Calculated properties

K2Pa2PuSe6 in C2/m
functional: r²SCAN+rVV10
Pa magnetic moment: 1.12 μB
Pu magnetic moment: 5.13 μB

MnSbS2 in R-3m
functional: DFT-r2SCAN
Mn spin moment magnitude (with SOC): 3.77 μB
net spin magnetic moment including spin–orbit interaction: 4.04 μB per formula unit

PrErS3 in P21/m
functional: DFT-r2SCAN
average Bader charge of Pr: 1.98 e
average Bader charge of Er: 1.97 e
average Bader charge of S: -1.32 e

Ca3Ag2Zn4 in C2/m
functional: DFT-r2SCAN
Ag 4d electron count per atom (filled states): 9.9
centre of gravity of the occupied Ag 4d states with respect to the Fermi energy: -5.10 eV
Zn 3d electron count per atom (filled states): 10
centre of gravity of the occupied Zn 3d states with respect to the Fermi energy: -7.41 eV